Computed values

At the RPBE level, WC-type TaC(11-20) (P-6m2) (9.1 Å thick film) shows a DOS within ~0.2 eV of E_F of 0.544 states/eV per atom. According to DFT (PBEsol), NiAs-type NiBi has a DOS within ~0.2 eV of E_F of 0.627 states/eV per atom and an avg. Fermi velocity v_F of 6.264 10⁵ m/s. According to r2SCAN meta-GGA, B2 AlNi(110) (22.5 Å thick film) has a DOS within ~0.2 eV of E_F of 0.441 states/eV per atom. At the DFT (PBEsol) level, MnP-type CrP(010) (7.5 Å thick film) (remark: doubtful) shows a DOS within ~0.2 eV of E_F of 1.020 states/eV per atom. According to DFT (PBE), the (010) surface of TaNb2CN2 (Imm2) (4.4 Å film) has a DOS within ~0.2 eV of E_F of 0.359 states/eV per atom. According to DFT-LDA, a (110)-cut slab of Al1 Co1 (thickness of about 8 Å, with substitution of the outermost Al by Ga) has a DOS within ~0.2 eV of E_F of 0.721 states/eV per atom. At the DFT (PBEsol) level, tetragonal Ge2 Th1(110) (I4_1/amd) (4.3 Å thick film) shows a DOS within ~0.2 eV of E_F of 0.770 states/eV per atom. According to DFT (PBEsol), tetragonal Ga1 Mg1 N1 (P4/nmm) has a DOS within ~0.2 eV of E_F of 0.085 states/eV per atom. According to DFT (PBEsol), monoclinic Ca5 Sr1(100) (C2/m) (6.5 Å thick film) (remark: doubtful) has a DOS within ~0.2 eV of E_F of 0.850 states/eV per atom. According to DFT-LDA, MnP-type PdGe(001) (Pnma) (12.7 Å thick film) has a DOS within ~0.2 eV of E_F of 0.492 states/eV per atom. At the DFT (PBEsol) level, orthorhombic Ge2 Si2 Ta1 W1(010) (Amm2) (4.6 Å thick film) shows a DOS within ~0.2 eV of E_F of 0.852 states/eV per atom. At the DFT-LDA level, W4Mo3 (I4/mmm) (remark: doubtful) shows a DOS within ~0.2 eV of E_F of 0.491 states/eV per atom. According to DFT (PBEsol), monoclinic Al1 B1 N1 P1 (Cm) has a DOS within ~0.2 eV of E_F of 0.130 states/eV per atom. According to DFT (PBE), the (100) surface of FeNi6 (C2/m) (4.1 Å film) has a DOS within ~0.2 eV of E_F of 1.488 states/eV per atom, an electron spin polarization in an energy window around E_F of -76.36 % and a largest single-site spin moment (m_max) of 2.751 Bohr magnetons. According to r2SCAN meta-GGA, a (010)-cut slab of ordered W0.5Mo0.5Si2 (film thickness ca. 8 Å, Miller indices {001} referred to the underlying tetragonal lattice) (remark: doubtful) has a DOS within ~0.2 eV of E_F of 0.365 states/eV per atom. At the DFT (PBEsol) level, monoclinic Ge2 Ni1 Pd1(010) (P2_1/m) (7.0 Å thick film) (remark: doubtful) shows a DOS within ~0.2 eV of E_F of 0.421 states/eV per atom. According to DFT (PBE), a (100)-cut slab of Co1 Rh1 (~8 Å thick ({0001} of the parent hexagonal lattice)) has a DOS within ~0.2 eV of E_F of 1.425 states/eV per atom, an electron spin polarization in an energy window around E_F of -14.21 % and a largest single-site spin moment (m_max) of 1.877 Bohr magnetons. At the r2SCAN meta-GGA level, the (11-20) surface of TaNb3C4 (R-3m) (4.7 Å film) shows a DOS within ~0.2 eV of E_F of 0.527 states/eV per atom. According to DFT (PBE), trigonal Cr1 Ni1 Te2(11-20) (P-3m1) (6.0 Å thick film) (remark: doubtful) has a DOS within ~0.2 eV of E_F of 0.770 states/eV per atom, an electron spin polarization in an energy window around E_F of 10.97 % and a largest single-site spin moment (m_max) of 3.101 Bohr magnetons. According to PBE+D3(BJ), rhombohedral ordered Ge0.5Si2.5C(11-20) (R3m) (8.2 Å thick film) has a DOS within ~0.2 eV of E_F of 0.153 states/eV per atom. At the DFT (PBE) level, tetragonal B2 Nb3(100) (P4/mbm) (9.2 Å thick film) shows a DOS within ~0.2 eV of E_F of 0.501 states/eV per atom. According to DFT-LDA, hexagonal C2 W1 Zr1(11-20) (P-6m2) (6.2 Å thick film) has a DOS within ~0.2 eV of E_F of 0.570 states/eV per atom. According to optB88-vdW, a 2D form of 1T-TiSe2 (5 layers thick) has a DOS within ~0.2 eV of E_F of 0.284 states/eV per atom. According to r2SCAN meta-GGA, orthorhombic Ge1 Si1 Ta1 Ti1(100) (Pmmn) (3.6 Å thick film) has a DOS within ~0.2 eV of E_F of 0.713 states/eV per atom. At the DFT (PBE) level, alpha-Ti2O3(0001) (4.6 Å thick film) shows a DOS within ~0.2 eV of E_F of 0.629 states/eV per atom. According to PBE+D3(BJ), monoclinic S5 Se1 Sn2 Ta1 (Cm) has a DOS within ~0.2 eV of E_F of 0.215 states/eV per atom, a G_VRH of 20.31 GPa and a Young's modulus E in the Hill approximation of 51.09 GPa. At the DFT (PBEsol) level, the (110) surface of CuNi (P4/mmm) (7.0 Å film) shows a DOS within ~0.2 eV of E_F of 1.148 states/eV per atom, an electron spin polarization in an energy window around E_F of -65.52 % and a largest single-site spin moment (m_max) of 0.760 Bohr magnetons. At the DFT (PBE) level, trigonal C1 Hf1 W1(11-20) (P3m1) (6.2 Å thick film) shows a DOS within ~0.2 eV of E_F of 0.639 states/eV per atom. According to r2SCAN meta-GGA, monoclinic C1 Si7(010) (Cm) (5.4 Å thick film) has a DOS within ~0.2 eV of E_F of 0.190 states/eV per atom. According to r2SCAN meta-GGA, the (100) surface of NiCu2 (Immm) (6.2 Å film) (remark: doubtful) has a DOS within ~0.2 eV of E_F of 0.600 states/eV per atom. According to DFT (PBE), L12 TiPd3(111) (8.9 Å thick film) has a DOS within ~0.2 eV of E_F of 0.449 states/eV per atom. According to DFT (PBE), orthorhombic Co1 Ge1 Ni1 Si1(110) (Pmm2) (9.0 Å thick film) has a DOS within ~0.2 eV of E_F of 0.639 states/eV per atom.